Calculated properties

1. AuCu2Sn3 (C2/m), (100) surface, 10.9 Å film: DFT (PBEsol) D(E) averaged from about 0.2 eV below to about 0.2 eV above EF 0.429 states/eV per atom
2. breithauptite (nickel monoantimonide) (P63/mmc), (10-10) surface, 6.8 Å thick film: DFT-LDA D(E) averaged from about 0.2 eV below to about 0.2 eV above EF 0.850 states/eV per atom
3. TaMoSe2S2 (Cm): DFT-LDA D(E) averaged from about 0.2 eV below to about 0.2 eV above EF 0.509 states/eV per atom
4. 4H(b)-tantalum(IV) selenide, isolated sheet, layer number N = 1: PBE+D3(BJ) D(E) averaged from about 0.2 eV below to about 0.2 eV above EF 0.608 states/eV per atom